* LaRhIrGe2 (P4/nmm), (001) surface plane, terminated by a half-occupied layer of La, with Ge beneath: r²SCAN WF 2.20 eV